First-principles data

GGA-PBEsol run on Sn2SSe (#166), (11-20) plane strained biaxially by -0.5% finished: length of lattice vector c = 20.14 Å, mass density = 5.823 g cm⁻³, average nearest-neighbor distance = 2.888 Å, shortest center-to-vertex distance in the S coordination polyhedron = 2.867 Å, distance from S to its farthest first-shell neighbor = 2.882 Å, lattice strain perpendicular to the (11-20) planes = 0.410 %
r²SCAN run on Y2CuGa8 (P4/mmm), +0.5% uniaxial strain along [100] finished: length of lattice vector c = 10.89 Å, mass density = 6.564 g cm⁻³, average nearest-neighbor distance = 2.755 Å, shortest center-to-vertex distance in the Cu coordination polyhedron = 2.520 Å, distance from Cu to its farthest first-shell neighbor = 2.530 Å, mean lateral strain ε_lat = -0.122 %